wurtzite AlN [P6<sub>3</sub>mc], Mg<sub>Al</sub>-Li<sub>Al</sub> associate, charge -1, spin 1, about Cs symmetry, nucleus: Al with 4 N at 1.84 to 1.90 Å, 3.87 Å from the atom with the most spin, mean of 2 alike by r²SCAN on HSE06 geometries -> ²⁷Al C<sub>Q</sub> 5.05 MHz, site spin magnetisation (Voronoi-cell integration) -0.004 electrons